Computed values

glassy MgSiO3, reaction Si-O + NH3 → Si-NH2 + H-O of one molecule with one Si-O bond, attack on Si bonded to 4 O, cleaving one typical 1.63 Å bond to O that bridges 2 Si at 125°; transition-state theory on r2SCAN+rVV10 (remark: not checked against measurements; a learned potential made the glass; other bonds change too; the search is unsure in glasses with a metal; includes the molecule's move from another atom, where it may react more easily; rough, as the saddle's unstable mode wasn't resolved; no tunnelling or back reaction); log10 of the first-order rate constant in s⁻¹ at 400 °C for a molecule adjacent to the bond -16.0; log10 of the first-order rate constant in s⁻¹ at 900 °C for a molecule adjacent to the bond -4.0
gallium zinc oxide (amorphous, 1 Ga per 2 Zn), Zn atom (neighbours O at 1.86, 1.92 and 1.95 Å; nearest metal Zn at 2.73 Å; 2.51 Å from the defect) at an O vacancy (charge +2; the missing O was bonded to 4 Zn; nearest metals Zn at 2.1 Å, Zn at 2.4 Å, Zn at 2.5 Å, Zn at 2.9 Å and Ga at 3.0 Å); r2SCAN ΔSCF (remark: not checked against measurements; a learned potential made the glass; includes a lasting rearrangement of the glass; without the cell's charged background, about 0.2 eV higher per unit of positive charge); core-electron binding energy shift ΔCEBE of Zn 2p from the Zn mean in the defect-free film 0.65 eV
a vacancy of O at the 180° domain wall on (010) in polar orthorhombic (Pca21) Hf0.5Zr0.5O2, with the tetragonal pattern kept and the polar layers in register, cations ordered in planes that alternate along c, charge 0, defect at (0.25, 0.75, 0.25) of the non-polar parent's cell, 3-fold O site, one defect per 53 Å² of wall, wall moving with oxygen staying in its cation tetrahedron; PBEsol on r2SCAN+rVV10 geometries (remark: not checked against measurements); activation energy of the single wall step that crosses the defect, taken in the easier direction 0.044 eV; activation energy of the single wall step that crosses the defect, taken in the harder direction 0.052 eV; overall barrier to wall passage through the defect, lower-barrier direction 0.184 eV; maximum cumulative energy rise as the domain wall passes the defect, harder direction 0.195 eV; Eb of the pristine domain wall (same wall area) 0.127 eV
bare Ru(0001) versus methylated amorphous SiO2 (a model of SiOCH), with 2.8 Si-CH3 and 1.4 OH per nm², initial uptake of tricarbonyl(trimethylenemethane)ruthenium after the inhibitor trimethoxy(propyl)silane (100 Pa; a layer with a one-molecule gap in each cell wherever it stays), p_precursor = 10 Pa; transition-state theory on optB88-vdW//r2SCAN+rVV10 (no better than guessing on published processes) (remark: r2SCAN+rVV10 missed its lab check on sticking probabilities; first steps on ideal surfaces, not a film's selectivity; one patch of a glass that a learned potential made; the limits are for a further step that takes 1 s or no time; the slab may have a lower form; this approach missed its lab check on selectivity; uptake on Ru(0001) may be too high; uptake on SiOCH may be too low); minimum log10 ratio of the uptake rate on Ru(0001) to that on SiOCH at 250 °C 7.5; minimum log10 ratio of the uptake rate on Ru(0001) to that on SiOCH at 350 °C 7.0; upper bound on log10 of the uptake-rate ratio, Ru(0001) to SiOCH, at 250 °C 9.1; upper bound on log10 of the uptake-rate ratio, Ru(0001) to SiOCH, at 350 °C 10.5
Mo/Mo via interface, bcc (110) on both sides, with 12.5 Si atoms/nm² at the interface, bottom-up layer sequence, 0° between close-packed rows; DFT-PBEsol (remark: the same calculation in r2SCAN missed its lab check; an idealized interface; the parted faces rebuild; a lower structure may exist); work of separation along the weakest cleavage plane 3.90 J/m^2
lutetium-doped wurtzite Ga0.75Sc0.25N (2.08% of cation sites), cell and ions relaxed to zero stress, single Ga35Sc12LuN48 SQS cell; DFT-r2SCAN (remark: not checked against measurements); square of the thickness-mode electromechanical coupling factor kt 7.0 %
ordered Hf0.5Zr0.5O2 (Pc, monoclinic), O–H complex (O_i–H_i), polar orthorhombic polymorph, Hf/Zr ordered in alternate (001) layers, net charge -3, local symmetry C1; PBEsol at r2SCAN's lattice; shortest H–Zr bond length at the defect (96-site supercell, single k-point) 1.927 Å; average O–Zr bond length (2 bonds of the defect O, 96-site supercell, single k-point) 2.068 Å
amorphous In-Ga-Zn-O (In:Ga:Zn = 3:1:2), O atom (bonded to 3 In and 1 Zn; 3.58 Å from the defect) at interstitial H (charge -1; as H on metal; nearest metals Zn at 1.7 Å, In at 1.9 Å, In at 2.8 Å, Zn at 3.0 Å and Zn at 3.2 Å); LAK on r2SCAN geometries (remark: such values missed their lab check; a learned potential made the glass; usually not the lowest form at this charge; includes a lasting rearrangement of the glass); ¹⁷O quadrupolar coupling constant C_Q 1.22 MHz
isolated Ir adatom on Rh(111) under 1.5% biaxial tensile strain; r2SCAN+rVV10 (remark: this method missed its lab check on metal adatoms; functionals disagree on its spin; the slab's magnetism may be an artefact); Eb of the adatom relative to the free atom (negative = bound) -5.272 eV
free-standing brookite TiO2 nanosheet with (001) faces and 6 cation layers, top and bottom surfaces each with 1 H2O added per 50 Å², Miller indices of the 9.2 × 5.4 × 5.1 Å cell; r2SCAN on r2SCAN+rVV10 geometries (remark: not checked against measurements; these methods wrongly put other TiO2 phases below rutile); total energy referenced to the bulk P42/mnm rutile phase and isolated H2O molecules (T = 0 K) 161.2 meV per cation; E_bulk(parent crystal) − E_bulk(rutile, P42/mnm) -28.7 meV per cation
cyclohexene adsorbed on α-cristobalite SiO2(101) with 4.9 single silanols per nm², non-dissociative adsorption, θ = 0.61 nm⁻²; r2SCAN+rVV10 (remark: this method missed its lab check); adsorbate binding energy Eb (more negative = stronger binding) -0.61 eV
bare Cu(111) slab, Hf atom (bonded to 4 I, and to 4 Cu of the surface) of intact adsorbed HfI4, surface coverage 1.14 nm⁻²; PBEsol ΔSCF on r2SCAN+rVV10 geometries (remark: its lab check passed, but had no case like this; its calibration, in a metal, may not carry over; less sure for a transition metal in a compound); Hf 4f7/2 XPS peak position on a Fermi-referenced binding-energy scale calibrated with one measured line 15.64 eV
bixbyite yttria, Cl at the O position (Cl_O), ground-state configuration in each charge state; DFT-r2SCAN (remark: not checked against measurements); (+/0) donor level above the valence band 4.10 eV; pressure coefficient of ε(+1/0) − EV 13 meV/GPa; linear pressure coefficient of E_CBM − ε(+1/0) 14 meV/GPa
TaSi2 (tantalum disilicide) (P6222, hexagonal), interstitial Cu atom (Cu_i); PBEsol on r2SCAN geometries (remark: not checked against measurements); dissolution energy of Cu, referenced to bulk Cu 2.56 eV
amorphous In-Ga-Zn-O (In:Ga:Zn = 1:3:6), O atom (bonded to 1 Ga and 3 Zn at 1.87 to 2.08 Å), sample 2, generated by quenching, no defect introduced; LAK on r2SCAN geometries (remark: such values missed their lab check; a learned potential made the glass); ¹⁷O quadrupolar coupling constant C_Q 1.92 MHz
aqueous conversion of [In(CH3S)(H2O)5]²⁺ (octahedral, singlet, ligand bound by 1 thiol S) to [In(CH3S)(H2O)6]²⁺ (pentagonal bipyramidal, singlet, ligand bound by 1 thiol S), balanced by liquid water; ligand, in any protonation state: methanethiolate; ωB97M-V/SMD//B3LYP-D4 with 12 explicit outer waters and a learned potential's vibrations (remark: not checked against measurements; unsure by about 10 kJ/mol); standard Gibbs energy change at 25 °C 27.0 kJ/mol